pristine (100) facet of Cu, ordered monolayer of the carboxylic acid C19H38O2 (R-COOH → RCOO* + ½ H2, R = octadecyl), 3.94 molecules/nm², 1 per cell
functional: rev-vdW-DF2
number of gauche dihedrals in the tail chains: 0 per cell
average number of bonds between adsorbate and surface, N_b: 3 per molecule
average length of the bonds between the molecule's oxygen and surface copper: 2.07 Å

bare W(110), ordered monolayer of the alcohol C8H18O (R-OH → RO* + ½ H2, R = octyl), 4.04 molecules per nm², 2 per cell
functional: rev-vdW-DF2
number of gauche dihedrals in the tail chains: 0 per cell
average number of bonds between adsorbate and surface, N_b: 3 per molecule
average length of the bonds between the molecule's oxygen and surface tungsten: 2.22 Å